Calculated properties

B2 CoAl [Pm-3m] (+2% uniaxial strain along [111]) was studied in r²SCAN (remark: without LO-TO splitting), where its highest zone-center phonon frequency equals 353 cm-1.
Within PBEsol, MgAuF3 [Pm-3m] is found to have a formation energy of -2.10 eV/atom.